Simulation summary

r2SCAN+D4 predicts that tetragonal PH4Cl (P4/nmm, tetragonal) has a ρ of 1.70 g cm⁻³ and a ΔE vs. competing phases of -92 meV per atom.
r²SCAN predicts that monoclinic NaGeTaO5 (C2/c, monoclinic) has a ρ of 5.77 g cm⁻³, a ΔE vs. competing phases of -10 meV per atom and a cohesive energy of 5.89 eV per atom.
r2SCAN+U gives orthorhombic CrSiO3 (Pmma, orthorhombic) a ρ of 3.43 g cm⁻³.
r²SCAN gives Mn4Fe4Co7Si5 (P1) a ρ of 7.64 g cm⁻³, a ΔE vs. competing phases of 41 meV per atom, a cohesive energy of 4.78 eV per atom and a DOS(EF) of 0.36 per eV per atom.
r²SCAN predicts that CuBeP (F-43m) has a ρ of 4.56 g cm⁻³, a ΔE vs. competing phases of 78 meV per atom and a cohesive energy of 3.85 eV per atom.
r2SCAN+U gives rhombohedral LiCoFe4O8 (R3m, rhombohedral) a ρ of 4.82 g cm⁻³ and a ΔE vs. competing phases of 46 meV per atom.
r2SCAN+D3 gives tetragonal yttrium vanadate (YVO4) (I41/amd, tetragonal) a ρ of 4.27 g cm⁻³ and a ΔE vs. competing phases of -199 meV per atom. Measurements on it find a density of 4.23 g/cm³ (zircon, single crystal).
GGA-PBE gives tetragonal BaSr2Hf2O7 (I4/mmm, tetragonal) a ρ of 7.06 g cm⁻³, a ΔE vs. competing phases of 11 meV per atom and a cohesive energy of 6.53 eV per atom.
r²SCAN gives monoclinic Cs2CuBeF6 (P21/m, monoclinic) a ρ of 4.08 g cm⁻³, a ΔE vs. competing phases of 63 meV per atom and a cohesive energy of 4.24 eV per atom.
r2SCAN+rVV10 predicts that antifluorite sodium polonide has a ρ of 4.15 g cm⁻³, a ΔE vs. competing phases of -153 meV per atom and a cohesive energy of 2.51 eV per atom. Experimentally, it has a density of 4.08 g/cm³ (fluorite type, calculated from lattice parameter).
r2SCAN+U gives monoclinic CdFeF4 (P2/c, monoclinic) a ρ of 5.10 g cm⁻³ and a ΔE vs. competing phases of 36 meV per atom.
r²SCAN predicts that tetragonal Mn2NH (P4/mmm, tetragonal) has a ρ of 6.00 g cm⁻³, a ΔE vs. competing phases of 20 meV per atom, a cohesive energy of 3.76 eV per atom and a DOS(EF) of 0.32 per eV per atom.